TaN (P-6m2), free-standing 1.3 nm thick (0001) film, 9 atomic layers, both faces Ta-terminated, with 6.7 O atoms/nm² adsorbed in an ordered layer on the top face, 300 K, current along [11-20] by PBEsol on rescaled r2SCAN geometries (remark: not checked against measurements; a slightly lower magnetic state may exist; for the clean film: functionals differ widely on its moments) => ballistic conductance normalized to the clean-film value in the same crystallographic direction 0.928